Computed values

| crystal | space group | case | method | remark | surface energy [J m-2] |
|---|---|---|---|---|---|
| (11-20)-oriented CuGdO2 surface | R-3m | thickness t = 7.2 Å | DFT (r2SCAN) | - | 1.0 |
| K4BeP2 | R-3m | (11-20) surface, 11.0 Å film | hybrid DFT (HSE06) | - | 0.3 |
| (0001)-oriented BiF3 surface | P-3c1 | thickness t = 3.6 Å | PBEsol+D3 | doubtful: it includes the strain energy of another functional's geometry | 0.5 |
| (010)-oriented Co5Pt6W surface | Cmmm | thickness t = 5.7 Å | DFT (PBEsol) | - | 2.6 |
| Y6RuGa2 | P-62m | (10-10) surface, 6.7 Å film | DFT (PBEsol) | - | 1.2 |
| (100)-oriented Co8Rh surface | I4/mmm | thickness t = 14.9 Å | DFT (r2SCAN) | - | 2.6 |
| (010)-oriented IPtSr2 surface | P21/m | thickness t = 8.9 Å | DFT (PBEsol) | - | 0.6 |
| (010)-oriented NiO4W surface | P21/c | thickness t = 7.0 Å | DFT (PBEsol) | - | 0.9 |